Relaxed structures from a DFT study of interstitial O near the interface of amorphous ZrO2 on amorphous Al2O3

They can include metastable forms and reference structures, such as a clean host or a free molecule. Learned potentials proposed many of the starting structures, and made any amorphous part.

A periodic cell (Al52O159Zr40, charge -1, net moment 1 μB), relaxed in r2SCAN:
251
Lattice="11 0 0 0 11 0 0 0 23.5601" pbc="T T T"
O 0.741 4.447 0.073
Zr 10.965 6.395 0.241
Zr 1.141 9.457 0.296
Zr 4.644 2.243 0.449
O 2.431 0.089 0.509
O 9.683 2.976 0.547
O 3.868 5.342 0.479
O 6.772 7.149 0.472
Zr 8.092 1.81 0.81
O 10.04 9.28 0.913
Zr 4.416 9.96 1.01
Zr 7.895 8.805 1.055
O 9.351 7.328 1.287
O 1.148 7.642 1.412
O 4.229 7.745 1.42
O 8.337 10.951 1.437
O 7.469 4.935 1.541
O 0.929 1.807 1.576
O 6.189 9.7 1.816
Zr 5.433 5.788 1.896
O 4.343 1.067 2.016
O 5.029 3.671 2.019
O 10.274 5.393 2.102
Zr 0.022 3.565 2.233
O 0.853 9.967 2.361
O 6.955 1.707 2.614
O 3.361 9.847 2.748
Zr 2.146 0.595 2.77
Zr 10.574 8.366 2.847
O 1.738 4.179 2.979
O 8.479 9.048 3.134
Zr 8.434 5.322 3.288
O 6.753 6.689 3.332
Zr 2.969 7.92 3.302
O 3.959 6.152 3.383
Zr 7.347 10.816 3.365
Zr 5.202 2.408 3.627
O 9.53 3.478 3.666
O 1.212 7.056 3.891
O 3.345 1.61 4.169
O 7.016 3.978 4.236
O 9.48 6.978 4.236
O 8.967 0.645 4.321
O 0.994 0.793 4.47
Zr 2.704 4.885 4.518
O 6.116 9.614 4.519
O 4.467 3.94 4.738
O 0.006 9.086 4.772
Zr 7.53 7.953 4.874
Zr 8.331 2.499 5.09
O 6.425 1.525 5.198
O 3.442 8.364 5.182
O 1.755 3.38 5.617
Zr 10.415 10.839 5.564
Zr 0.153 7.17 5.692
O 7.588 6.053 5.768
O 8.655 9.429 5.798
Zr 2.351 1.417 6
Zr 5.922 4.781 6.014
O 1.736 5.88 6.079
Zr 4.814 9.439 6.186
O 4.177 0.397 6.335
O 10.081 1.981 6.3
O 10.255 5.459 6.454
O 4.282 5.949 6.534
O 7.785 3.543 6.744
O 6.481 8.299 6.652
O 1.334 10.852 6.782
O 4.927 3.255 7.197
Zr 0.739 4.159 7.206
O 1.034 8.052 7.343
Zr 5.792 1.381 7.442
O 7.822 0.776 7.567
Zr 8.506 5.37 7.626
Zr 2.921 6.886 7.647
O 9.982 10.463 7.626
Zr 7.885 9.518 7.683
O 1.63 2.369 7.915
O 6.46 5.311 8.033
O 8.911 7.537 7.992
O 3.717 8.756 7.981
O 5.858 10.321 7.987
Zr 9.551 1.606 8.257
O 10.041 3.759 8.436
Zr 0.785 9.819 8.441
O 1.598 5.452 8.518
O 3.994 1.001 8.916
Zr 5.111 4.212 9.025
O 6.194 2.398 9.241
O 4.112 6.064 9.442
O 0.059 0.776 9.525
Zr 4.327 10.05 9.555
O 8.622 5.574 9.668
O 8.486 9.536 9.68
Zr 2.247 1.767 9.791
O 3.235 3.645 9.796
O 2.207 10.408 9.849
Zr 9.438 7.506 10.007
O 8.945 2.172 10.127
O 0.093 8.706 10.051
O 5.826 8.499 10.17
O 2.306 7.412 10.315
Zr 2.147 5.338 10.489
Zr 9.63 4.052 10.636
O 0.841 3.716 10.668
O 5.788 10.965 10.764
Zr 5.612 1.917 11.131
O 5.623 4.067 11.077
O 10.675 6.08 11.129
Zr 4.511 7.27 11.091
Zr 7.269 9.674 11.264
Zr 10.187 0.825 11.451
O 3.693 1.626 11.482
O 3.706 9.11 11.488
Zr 1.585 8.945 11.582
O 8.416 7.882 11.669
O 1.282 1.416 11.785
O 8.207 0.391 11.989
O 8.27 4.456 12.191
O 3.26 5.903 12.213
O 6.176 6.563 12.249
O 10.18 2.698 12.284
Al 6.546 4.833 12.302
O 10.938 10.084 12.314
Al 0.884 3.158 12.386
Al 2.732 1.207 12.931
Al 10.79 6.277 12.9
O 6.461 2.124 12.969
O 1.157 7.45 13.059
O 0.67 4.764 13.246
Al 7.539 7.363 13.173
O 6.947 9.113 13.241
O 2.114 10.445 13.416
Al 8.118 1.354 13.552
O 2.226 2.889 13.56
O 9.115 6.33 13.727
O 4.243 0.626 13.844
Al 2.757 6.575 13.817
O 9.807 0.717 13.905
O 6.628 4.612 14.068
Al 0.311 10.653 14.069
Al 8.418 4.551 14.15
O 3.574 8.169 14.161
Al 5.615 1.526 14.416
Al 3.584 9.993 14.441
O 8.66 2.822 14.493
O 4.384 5.839 14.681
O 7.025 0.482 14.764
Al 1.529 4.06 14.852
O 6.773 7.281 14.939
Al 6.856 9.716 14.896
O 0.864 1.172 15.077
Al 10.23 2.096 15.114
Al 4.92 7.508 15.2
Al 5.409 4.593 15.323
O 1.95 5.804 15.267
O 10.82 9.62 15.424
O 10.846 3.799 15.523
O 5.186 9.483 15.481
O 5.223 2.793 15.592
O 8.231 9.152 15.854
O 8.431 5.182 15.984
O 3.056 10.756 15.969
Al 8.212 7.269 16.087
Al 2.186 1.299 16.227
O 2.396 3.156 16.173
O 9.983 7.048 16.396
O 9.661 1.193 16.532
Al 10.236 5.146 16.627
Al 9.339 10.391 16.562
Al 0.051 8.422 16.701
O 4.327 7.333 16.862
Al 2.239 6.215 17.004
O 5.859 4.854 17.074
Al 4.337 10.258 17.189
O 1.62 7.887 17.348
Al 5.502 2.364 17.354
O 5.284 0.691 17.495
Al 7.645 4.619 17.527
O 7.246 2.804 17.585
O 0.691 5.489 17.573
O 7.37 7.106 17.676
Al 8.53 1.622 17.779
O 10.346 9.649 17.849
O 8.019 10.948 17.807
O 2.448 1.5 17.935
Al 2.516 3.342 17.963
Al 5.629 7.586 17.996
O 9.551 4.295 18.103
O 3.169 5.146 18.078
O 5.531 9.306 18.219
O 2.958 10.027 18.408
O 4.366 3.12 18.565
Al 4.875 4.936 18.62
Al 2.103 8.618 18.889
Al 6.883 10.21 18.888
O 1.135 3.514 19.116
Al 0.117 5.021 19.248
O 7.616 5.068 19.28
O 5.322 6.535 19.341
Al 2.645 0.474 19.443
O 9.176 1.958 19.356
Al 8.029 6.913 19.444
Al 10.665 10.309 19.474
O 9.759 6.773 19.64
O 0.821 0.582 19.732
O 7.672 8.804 19.657
Al 8.799 3.752 19.78
O 0.666 8.918 19.895
O 1.099 6.177 20.247
O 3.035 7.865 20.151
O 6.712 0.363 20.296
Al 0.93 2.271 20.359
O 5.311 4.372 20.405
O 2.694 1.973 20.462
Al 3.93 3.174 20.581
O 10.242 4.159 20.724
Al 10.973 7.485 20.662
O 9.442 10.658 20.661
Al 8.301 1.17 20.763
O 3.714 10.627 20.759
O 7.814 2.931 21.03
Al 2.679 6.273 21.027
Al 5.765 6.011 21.108
O 7.286 6.938 21.156
O 2.964 4.504 21.349
Al 3.94 8.875 21.319
Al 5.262 0.262 21.449
Al 7.204 8.676 21.352
O 5.035 2.173 21.566
O 5.62 9.336 21.64
Al 6.359 3.401 21.791
O 4.38 6.896 21.858
O 0.446 2.373 22.071
O 10.951 7.956 22.372
O 8.518 0.949 22.538
O 6.423 5.009 22.492
Al 9.528 10.491 22.454
Al 10.339 3.773 22.555
O 8.248 9.25 22.619
O 2.025 6.377 22.752
O 9.356 5.356 22.907
O 0.184 10.955 22.908
O 3.129 8.842 22.988
Al 2.504 4.522 23.125
O 5.154 0.331 23.24
Al 1.333 1.465 23.402
O 2.784 2.742 23.406
O 6.559 2.693 23.467
Al 7.709 5.71 23.481
Al 3.546 7.047 23.476

A periodic cell (Al52O159Zr40, charge -2), relaxed in r2SCAN:
251
Lattice="11 0 0 0 11 0 0 0 23.5601" pbc="T T T"
O 6.62 2.646 0.002
O 0.644 4.732 0.082
Al 7.601 5.653 0.052
Al 3.133 7.29 0.117
Zr 4.615 2.245 0.415
O 6.792 7.179 0.54
O 2.485 0.449 0.579
O 9.716 3.014 0.554
O 3.591 5.591 0.567
Zr 1.249 9.757 0.558
Zr 8.218 1.702 0.819
O 9.652 7.9 1.131
Zr 7.849 8.853 1.092
Zr 4.446 10.053 1.075
O 1.588 7.696 1.253
O 4.271 7.887 1.484
O 8.51 10.847 1.517
O 7.319 5.006 1.696
O 0.978 2.129 1.767
O 4.948 3.723 1.939
Zr 5.277 5.925 1.882
O 6.204 9.82 1.902
O 4.438 1.116 2.069
Zr 10.923 3.968 2.141
O 10.062 5.791 2.393
O 0.43 9.781 2.417
O 3.044 9.959 2.583
O 7.05 1.669 2.658
Zr 2.208 0.879 2.824
Zr 10.508 8.021 3.001
O 1.581 4.389 3.089
Zr 2.82 7.999 3.227
O 8.407 8.928 3.168
O 3.84 6.249 3.373
O 6.57 6.725 3.45
Zr 8.268 5.347 3.458
Zr 7.418 10.79 3.493
Zr 5.281 2.522 3.566
O 9.442 3.556 3.592
O 1.157 7.059 3.953
O 9.112 0.718 4.238
O 3.402 1.748 4.192
O 6.912 3.898 4.279
O 1.088 0.78 4.51
O 9.331 7.019 4.501
O 6.027 9.593 4.531
Zr 2.62 5.056 4.58
O 4.42 4.058 4.657
Zr 7.427 7.958 4.91
Zr 8.378 2.486 5.036
O 10.902 8.973 5.009
O 3.362 8.531 5.1
O 6.506 1.431 5.196
Zr 10.47 10.83 5.508
O 1.838 3.43 5.667
O 7.509 5.96 5.744
O 8.456 9.689 5.675
Zr 2.392 1.456 6.043
Zr 5.792 4.808 6.007
Zr 10.911 7.165 6.033
O 1.603 5.939 6.202
Zr 4.749 9.451 6.159
O 4.178 0.428 6.305
O 10.093 1.995 6.295
O 10.185 5.177 6.294
O 4.175 6.007 6.504
O 6.488 8.309 6.715
O 7.737 3.436 6.756
O 1.361 10.88 6.818
O 4.844 3.26 7.171
Zr 0.732 4.14 7.204
Zr 5.808 1.432 7.38
O 1.089 8.091 7.478
Zr 8.489 5.234 7.551
Zr 7.824 9.695 7.586
O 9.966 10.47 7.575
O 7.822 0.809 7.65
Zr 2.855 6.909 7.748
O 9.362 7.33 7.683
O 1.592 2.348 7.932
O 5.838 10.393 7.945
O 6.423 5.287 8.018
O 3.744 8.761 8
Zr 9.584 1.617 8.243
O 10.021 3.744 8.447
Zr 0.771 9.876 8.456
O 1.538 5.433 8.582
O 3.974 1.021 8.896
Zr 5.087 4.196 9.03
O 6.181 2.412 9.215
O 4.102 6.045 9.443
O 0.039 0.753 9.532
O 8.442 9.313 9.512
Zr 4.329 10.073 9.544
O 8.608 5.58 9.591
Zr 2.247 1.771 9.8
O 3.216 3.641 9.829
Zr 9.501 7.449 9.887
O 2.208 10.424 9.858
O 8.955 2.161 10.131
O 0.088 8.713 10.062
O 5.82 8.5 10.151
O 2.312 7.404 10.286
Zr 2.112 5.325 10.531
O 0.827 3.67 10.638
Zr 9.624 4.044 10.611
O 5.855 10.954 10.703
Zr 5.632 1.891 11.117
O 5.605 4.043 11.074
O 10.704 6.054 11.07
Zr 4.509 7.272 11.069
Zr 7.312 9.606 11.187
Zr 10.196 0.841 11.466
O 3.72 1.569 11.474
O 3.711 9.115 11.461
O 8.489 7.837 11.588
Zr 1.588 8.954 11.572
O 1.297 1.412 11.782
O 8.231 0.337 11.936
O 8.257 4.429 12.131
O 3.298 5.91 12.204
O 6.208 6.569 12.195
O 10.189 2.717 12.29
Al 6.544 4.837 12.265
O 10.95 10.086 12.301
Al 0.899 3.148 12.368
Al 2.749 1.194 12.93
Al 10.814 6.268 12.85
O 6.461 2.071 12.955
O 1.169 7.447 13.02
Al 7.6 7.336 13.112
O 0.75 4.782 13.157
O 7.023 9.091 13.171
O 2.125 10.429 13.383
Al 8.109 1.313 13.52
O 2.245 2.878 13.538
O 9.145 6.277 13.65
Al 2.791 6.566 13.804
O 4.235 0.62 13.868
O 9.82 0.714 13.861
O 6.647 4.63 14.021
Al 8.429 4.523 14.105
O 3.584 8.162 14.131
Al 0.326 10.642 14.056
Al 5.628 1.488 14.445
Al 3.585 9.973 14.425
O 8.636 2.791 14.461
O 7.05 0.433 14.721
O 4.423 5.868 14.677
Al 1.559 4.029 14.835
Al 6.894 9.665 14.847
O 6.819 7.309 14.893
O 0.874 1.15 15.061
Al 10.226 2.081 15.076
O 1.987 5.771 15.223
Al 4.948 7.533 15.188
Al 5.448 4.616 15.297
O 10.833 3.793 15.392
O 5.215 9.466 15.418
O 10.825 9.611 15.397
O 5.244 2.838 15.523
O 8.424 5.171 15.942
O 8.251 9.157 15.858
O 3.012 10.663 15.955
Al 8.216 7.277 16.095
Al 2.197 1.241 16.233
O 2.385 3.104 16.163
O 10.004 7.032 16.28
O 9.666 1.194 16.511
Al 10.21 5.111 16.549
Al 9.35 10.396 16.57
Al 0.056 8.405 16.667
O 4.363 7.421 16.854
O 5.898 4.852 17.043
Al 2.212 6.157 16.976
Al 4.375 10.222 17.148
O 5.246 0.711 17.2
Al 5.5 2.37 17.281
O 1.619 7.839 17.318
O 0.7 5.35 17.437
O 7.243 2.745 17.538
Al 7.674 4.525 17.477
O 7.349 7.143 17.665
Al 8.572 1.632 17.799
O 10.396 9.668 17.828
O 8.072 10.946 17.846
O 2.482 1.466 17.94
Al 2.56 3.306 17.957
O 9.539 4.13 17.989
O 3.201 5.118 18.012
Al 5.633 7.621 18.023
O 5.626 9.359 18.236
O 3.019 10.025 18.392
O 4.418 3.112 18.515
Al 4.91 4.921 18.605
Al 2.16 8.609 18.837
Al 7.026 10.14 18.971
O 1.144 3.456 19.104
Al 0.115 4.942 19.119
O 9.794 6.611 19.053
O 7.623 5.005 19.209
O 5.296 6.531 19.33
O 9.184 1.958 19.397
Al 8.058 6.831 19.389
Al 2.74 0.467 19.467
Al 10.742 10.308 19.479
O 7.848 8.753 19.71
O 0.921 0.554 19.811
Al 8.799 3.74 19.792
O 0.683 8.861 19.809
O 1.195 6.18 19.935
O 3.099 7.943 20.121
Al 10.893 7.344 20.171
O 6.79 0.376 20.301
Al 1.015 2.264 20.404
O 5.312 4.393 20.422
O 2.773 2.007 20.462
Al 3.938 3.251 20.704
O 10.201 4.31 20.695
O 3.825 10.637 20.744
O 9.566 10.685 20.7
Al 8.38 1.149 20.833
Al 2.667 6.376 20.949
O 7.872 2.946 21.116
O 7.259 6.857 21.103
Al 5.672 6.046 21.17
O 2.94 4.612 21.375
Al 7.35 8.591 21.414
Al 4.025 8.852 21.38
Al 5.358 0.219 21.459
O 10.029 7.172 21.602
O 5.747 9.314 21.597
O 5.054 2.222 21.659
Al 6.416 3.395 21.901
O 4.316 6.982 21.91
O 0.485 2.567 22.072
O 1.844 6.636 22.516
Al 9.79 10.411 22.488
O 8.564 0.858 22.576
Al 10.3 3.934 22.566
O 6.285 5.01 22.605
O 8.321 9.273 22.703
O 0.021 9.018 22.797
O 3.199 9.053 23.049
Al 2.401 4.692 23.132
O 9.231 5.344 23.123
O 5.194 0.317 23.238
Zr 10.806 6.87 23.309
O 0.083 0.348 23.37
O 2.774 2.953 23.453
Al 1.248 1.73 23.555

A periodic cell (Al52O159Zr40, charge -1, net moment 1 μB), relaxed in r2SCAN:
251
Lattice="11 0 0 0 11 0 0 0 23.5601" pbc="T T T"
Al 3.226 7.186 0.12
O 0.731 4.552 0.165
Zr 0.014 6.617 0.215
Zr 4.647 2.217 0.425
O 9.659 3.083 0.539
O 7.079 7.239 0.487
Zr 1.051 9.508 0.47
O 3.677 5.463 0.556
O 2.385 0.179 0.654
Zr 8.189 1.752 0.802
O 10.108 8.343 1.049
Zr 7.994 8.925 1.065
Zr 4.435 9.983 1.064
O 1.722 7.561 1.415
O 4.383 7.795 1.427
O 8.599 10.925 1.495
O 7.422 4.989 1.593
O 0.923 2.005 1.743
O 6.297 9.823 1.777
Zr 5.337 5.816 1.875
O 4.407 1.073 2.026
O 4.997 3.685 1.975
O 10.174 5.898 2.141
Zr 0.021 3.839 2.171
O 0.747 9.834 2.522
O 7.009 1.64 2.607
Zr 2.119 0.612 2.814
O 3.36 9.882 2.801
O 1.617 4.392 3.1
Zr 10.615 8.103 3.082
O 8.492 8.933 3.132
Zr 2.927 7.939 3.26
Zr 8.303 5.362 3.377
O 3.928 6.169 3.38
O 6.647 6.71 3.374
Zr 7.43 10.789 3.464
Zr 5.222 2.408 3.573
O 9.511 3.626 3.588
O 1.19 7.089 4.015
O 3.335 1.623 4.144
O 9.095 0.75 4.21
O 6.956 3.932 4.21
O 9.38 6.975 4.429
O 1.01 0.785 4.521
O 6.04 9.557 4.466
Zr 2.692 5.006 4.634
O 4.434 3.935 4.687
Zr 7.456 7.952 4.883
Zr 8.369 2.52 5.013
O 10.876 8.994 5.015
O 6.498 1.447 5.153
O 3.405 8.353 5.221
Zr 10.424 10.864 5.534
O 8.44 9.71 5.644
O 1.834 3.409 5.665
O 7.513 5.991 5.723
Zr 2.375 1.429 6.008
Zr 5.848 4.748 5.987
Zr 10.947 7.148 6.027
Zr 4.77 9.439 6.144
O 1.622 5.91 6.192
O 4.176 0.411 6.293
O 10.048 1.998 6.294
O 10.199 5.193 6.308
O 4.175 5.898 6.473
O 7.71 3.475 6.707
O 6.503 8.312 6.678
O 1.338 10.874 6.811
O 4.854 3.246 7.184
Zr 0.738 4.137 7.221
Zr 5.78 1.419 7.415
Zr 8.494 5.277 7.549
O 1.101 8.086 7.461
O 7.803 0.818 7.647
Zr 7.824 9.695 7.581
O 9.943 10.472 7.583
Zr 2.893 6.912 7.683
O 9.347 7.349 7.673
O 1.569 2.34 7.932
O 5.837 10.369 7.939
O 6.43 5.295 7.994
O 3.765 8.751 7.996
Zr 9.566 1.627 8.259
O 10.005 3.755 8.443
Zr 0.76 9.871 8.455
O 1.54 5.465 8.563
O 3.979 1.019 8.883
Zr 5.087 4.217 9.019
O 6.179 2.423 9.217
O 4.095 6.068 9.428
O 0.018 0.752 9.533
O 8.421 9.322 9.51
Zr 4.321 10.068 9.543
O 8.597 5.6 9.587
Zr 2.246 1.779 9.791
O 3.212 3.65 9.796
O 2.199 10.432 9.842
Zr 9.482 7.466 9.901
O 8.937 2.179 10.132
O 0.077 8.717 10.058
O 5.803 8.509 10.16
O 2.304 7.421 10.316
Zr 2.117 5.342 10.506
O 0.821 3.705 10.641
Zr 9.612 4.066 10.617
O 5.842 10.97 10.69
Zr 5.628 1.908 11.115
O 5.599 4.061 11.065
O 10.674 6.071 11.086
Zr 4.488 7.286 11.079
Zr 7.294 9.625 11.189
Zr 10.184 0.856 11.467
O 3.712 1.597 11.465
O 3.7 9.138 11.467
O 8.469 7.858 11.598
Zr 1.577 8.965 11.578
O 1.29 1.435 11.771
O 8.215 0.355 11.94
O 8.247 4.461 12.14
O 3.273 5.912 12.205
O 6.185 6.579 12.201
O 10.179 2.735 12.281
Al 6.528 4.849 12.269
O 10.939 10.104 12.296
Al 0.888 3.172 12.369
Al 2.741 1.216 12.92
Al 10.793 6.285 12.863
O 6.457 2.103 12.953
O 1.151 7.459 13.031
Al 7.569 7.356 13.115
O 0.709 4.789 13.193
O 6.978 9.107 13.168
O 2.11 10.457 13.387
Al 8.101 1.339 13.521
O 2.228 2.893 13.547
O 9.124 6.314 13.675
Al 2.76 6.579 13.804
O 4.232 0.634 13.851
O 9.81 0.738 13.859
O 6.626 4.64 14.029
Al 8.411 4.551 14.113
O 3.561 8.18 14.133
Al 0.314 10.666 14.051
Al 5.613 1.518 14.429
Al 3.569 9.995 14.421
O 8.634 2.82 14.458
O 7.03 0.459 14.723
O 4.389 5.876 14.667
Al 1.536 4.052 14.841
Al 6.86 9.69 14.839
O 6.784 7.316 14.895
O 0.852 1.177 15.073
Al 10.214 2.108 15.083
O 1.961 5.792 15.242
Al 4.919 7.54 15.183
Al 5.413 4.628 15.29
O 5.188 9.484 15.431
O 10.811 9.619 15.376
O 5.206 2.848 15.526
O 10.826 3.814 15.452
O 8.231 9.163 15.823
O 8.415 5.199 15.946
O 3.009 10.713 15.95
Al 8.199 7.291 16.077
Al 2.179 1.28 16.231
O 2.378 3.143 16.178
O 9.981 7.057 16.356
O 9.626 1.205 16.495
Al 9.317 10.407 16.533
Al 10.215 5.152 16.581
Al 0.052 8.436 16.661
O 4.33 7.391 16.852
O 5.85 4.87 17.046
Al 2.222 6.189 16.985
Al 4.352 10.267 17.144
O 5.231 0.748 17.276
Al 5.473 2.412 17.29
O 1.62 7.87 17.305
O 7.222 2.797 17.499
Al 7.638 4.584 17.47
O 0.69 5.427 17.51
O 7.334 7.158 17.652
Al 8.498 1.629 17.752
O 10.354 9.691 17.794
O 8.014 10.947 17.806
O 2.457 1.488 17.942
Al 2.531 3.331 17.971
O 9.535 4.26 18.045
Al 5.611 7.639 18
O 3.181 5.149 18.065
O 5.576 9.369 18.208
O 2.999 10.033 18.389
O 4.396 3.14 18.569
Al 4.901 4.963 18.629
Al 2.153 8.613 18.832
Al 6.959 10.171 18.942
O 1.133 3.472 19.124
Al 0.097 4.949 19.171
O 7.561 5.043 19.206
O 9.103 2.019 19.328
O 5.323 6.578 19.35
O 9.702 6.666 19.379
Al 7.958 6.875 19.409
Al 10.692 10.332 19.427
Al 2.691 0.464 19.457
O 7.727 8.773 19.714
O 0.646 8.873 19.735
O 0.873 0.561 19.799
Al 8.764 3.786 19.767
O 1.11 6.156 20.1
O 3.026 7.896 20.152
O 6.7 0.387 20.28
Al 10.913 7.408 20.316
Al 0.994 2.263 20.413
O 2.748 1.985 20.459
O 5.292 4.43 20.452
Al 3.942 3.217 20.626
O 9.439 10.765 20.556
Al 8.271 1.228 20.745
O 10.2 4.229 20.711
O 3.737 10.612 20.761
Al 2.643 6.315 21.015
O 7.795 2.997 21.051
Al 5.679 6.067 21.19
O 7.27 6.891 21.161
Al 5.274 0.233 21.447
O 2.931 4.538 21.382
Al 7.259 8.638 21.427
Al 3.942 8.845 21.394
O 5.041 2.212 21.618
O 5.656 9.313 21.632
Al 6.364 3.431 21.871
O 4.29 6.944 21.933
O 10.398 7.775 21.987
O 0.48 2.478 22.104
O 10.91 9.128 22.221
Al 9.645 10.549 22.328
O 8.535 0.975 22.5
Al 10.34 3.882 22.558
O 6.333 5.045 22.609
O 1.869 6.488 22.634
O 8.293 9.369 22.638
O 9.381 5.46 22.95
Al 2.465 4.553 23.148
O 3.107 8.945 23.052
O 5.114 0.309 23.224
O 0.047 0.186 23.271
O 6.601 2.664 23.516
O 2.773 2.791 23.462
Al 7.724 5.686 23.512
Al 1.259 1.561 23.554
